MgCdSn2O6 in R3 was studied in HSE06@PBE, where its calculated band gap equals 3.04 eV.